Calculated properties

[DFT (LDA)] trigonal MgZn2S3 (space group #156), ε_biax = +3% in the (0001) plane: energy relative to the unstrained cell = 14.80 meV/atom, mean in-plane stress, positive in tension = 4.053 GPa
[DFT-PBE] rhombohedral NaLiTaNbO6 (space group #146), ε_biax = -1% in the (10-10) plane: energy relative to the unstrained cell = 1.886 meV/atom, mean in-plane stress, positive in tension = -2.352 GPa